DFT results

HSE06 hybrid DFT gives Cu₂CrSiSe₄ in Pmn2₁ (+3.6% biaxial strain in the (100) plane, other dimensions held) a magnetic moment per atom of 0.50 μB per atom.

r2SCAN meta-GGA predicts that LaScO3 in P3m1 has an a of 3.697 Å, a c of 5.866 Å, a calculated density of 5.545 g/cm³ and a ⟨dNN⟩ of 2.195 Å. Measurements on LaScO3 (perovskite, Pnma) find a density of 5.786 g/cm³ (from unit-cell volume).